DFT results

With transition-state theory on ωB97M-V//r²SCAN+rVV10, we obtain for the reaction tBuCOOH → C5H10O2(CH3)* (in which the surface's Si-C bond parts, with what it took from the surface in brackets; tBuCOOH = pivalic acid) on methylated amorphous SiO2 with 2.8 Si-CH3/nm² and 1.4 OH/nm² (model of SiOCH) (1.45 nm² cell, gas at 10 Pa) (remark: r2SCAN+rVV10 missed its lab check on sticking probabilities; one patch of a glass that a learned potential made; the slab may have a lower form; with estimated vibrations) a log10 of the net rate per site in s⁻¹ at 150 °C, ignoring competing reactions of -31.3, a log10 of the net rate per site in s⁻¹ at 250 °C, ignoring competing reactions of -25.6, a log10 of the net rate per site in s⁻¹ at 350 °C, ignoring competing reactions of -21.7 and a log10 of the net rate per site in s⁻¹ at 450 °C, ignoring competing reactions of -18.9.
With transition-state theory on optB88-vdW//r²SCAN+rVV10, we obtain for the reaction O-H* + MoCl5 → O-MoCl4* + HCl at a full inhibitor layer of isopropanol (bound by iPrOH + OH* → C3H7O* + H2O; 3.6 per nm²), less one molecule per cell, on amorphous Al2O3 with 7.2 OH per nm² (1.11 nm² cell, gas at 10 Pa) (remark: not checked against measurements; one patch of a glass that a learned potential made; the slab has a lower form; with estimated vibrations) a log10 of the net rate per site in s⁻¹ at 250 °C, ignoring competing reactions of 0.6, a log10 of the net rate per site in s⁻¹ at 400 °C, ignoring competing reactions of -0.1 and a log10 of the net rate per site in s⁻¹ at 550 °C, ignoring competing reactions of -0.5.